| Formula | System | Theory | Remark | Result |
|---|---|---|---|---|
| rearranged form of bare β-Si3N4(0001), after replacing 2 N by 3 O at 2.0 places per nm² | reaction 2 N(surface) + 3/2 O2(g) → 3 O(surface) + N2(g), 1.50 nm² cell | r²SCAN+rVV10 | not checked against measurements; a rebuilt layer, which a real surface needn't reach; its edge-sharing tetrahedra may be unusually reactive | cumulative average reaction energy up to this coverage, starting from zero -11.25 eV |
| H-adsorbed Cu(110) (θ = 11.2 H/nm², initially adsorbate-free surface) | reaction 1/2 H2(g) → H(surface), 0.72 nm² cell | r²SCAN+rVV10 | this method missed its lab check | cumulative average reaction energy up to this coverage, starting from zero -0.31 eV; mean ΔE_rxn from 8.4 nm⁻² up to this coverage -0.34 eV |
| silicon (100)-(2×1) with a single hydrogen on each dimer atom, after adsorbing 5.1 HF per square nanometre | reaction HF(g) → HF(surface, split or whole), 1.18 nm² cell | RPBE//r²SCAN+rVV10 | r2SCAN+rVV10 missed its lab check on metals; a rebuilt layer, which a real surface needn't reach | cumulative average reaction energy up to this coverage, starting from zero -1.01 eV; mean ΔE_rxn from 3.4 nm⁻² up to this coverage -1.22 eV |
| initially bare Al(111), after adsorbing 14.5 F per nm² | reaction HF(g) → F(surface) + 1/2 H2(g), 0.83 nm² cell | r²SCAN+rVV10 | this method missed its lab check; a rebuilt layer, which a real surface needn't reach | cumulative average reaction energy up to this coverage, starting from zero -1.92 eV |
| monolayer MoS2, after replacing 0.7 S per nm² by 2 O each | reaction S(surface) + 2 H2O(g) → 2 O(surface) + H2S(g) + H2(g), 1.40 nm² cell | RPBE//r²SCAN+rVV10 | not checked against measurements | cumulative average reaction energy up to this coverage, starting from zero 3.00 eV |
| amorphous HfO2 with 10.0 oxygen atoms per nm² of its clean surface exchanged for fluorine at 2 F per O | reaction O(surface) + 2 HF(g) → 2 F(surface) + H2O(g), 1.20 nm² cell | HSE06//r²SCAN+rVV10 | not checked against measurements; a rebuilt layer, which a real surface needn't reach; one patch of a glass that a learned potential made; the slab may be too thin | cumulative average reaction energy up to this coverage, starting from zero -1.55 eV; mean ΔE_rxn from 7.5 nm⁻² up to this coverage -1.12 eV |
| F-adsorbed Mo(110) (θ = 4.8 F/nm², initially adsorbate-free surface) | reaction HF(g) → F(surface) + 1/2 H2(g), 0.84 nm² cell | r²SCAN+rVV10 | this method missed its lab check | cumulative average reaction energy up to this coverage, starting from zero -1.55 eV |
| amorphous SiO2 with OH (rearranged, 4.1 HF adsorbed per nm²) | reaction HF(g) → HF(surface, split or whole), 1.45 nm² cell | RPA@PBEsol//r²SCAN+rVV10 | not checked against measurements; a rebuilt layer, which a real surface needn't reach; one patch of a glass that a learned potential made | cumulative average reaction energy up to this coverage, starting from zero -0.82 eV |
| mixed H/I-terminated Ge(111), made from the one-H-per-top-Ge-atom surface by replacing 7.2 H per nm² with I | reaction H(surface) + HI(g) → I(surface) + H2(g), 1.25 nm² cell | RPBE//r²SCAN+rVV10 | r2SCAN+rVV10 missed its lab check on metals | cumulative average reaction energy up to this coverage, starting from zero -0.38 eV; mean ΔE_rxn from 4.8 nm⁻² up to this coverage -0.02 eV |
| rutile TiO2 with 5.2 substitutions per nm² (2 Br for one O) on its originally clean (110) facet | reaction O(surface) + Br2(g) → 2 Br(surface) + 1/2 O2(g), 1.15 nm² cell | RPBE//r²SCAN+rVV10 | not checked against measurements; a rebuilt layer, which a real surface needn't reach; sensitive to the slab's thickness | cumulative average reaction energy up to this coverage, starting from zero 1.39 eV |
| GaN(0001) with every outermost Ga singly capped (OH:H2O = 3:1), following OH → Cl ligand exchange at 2.9 nm⁻² | reaction OH(surface) + HCl(g) → Cl(surface) + H2O(g), 1.05 nm² cell | HSE06//r²SCAN+rVV10 | not checked against measurements; the polar slab has an unscreened field; the starting surface has a lower form | cumulative average reaction energy up to this coverage, starting from zero -0.53 eV; mean ΔE_rxn from 1.0 nm⁻² up to this coverage -0.49 eV |
| clean monoclinic ZrO2(-111) surface after O-to-S exchange at 0.8 sites per nm² | reaction O(surface) + 1/2 S2(g) → S(surface) + 1/2 O2(g), 1.33 nm² cell | RPBE//r²SCAN+rVV10 | not checked against measurements | cumulative average reaction energy up to this coverage, starting from zero 1.32 eV |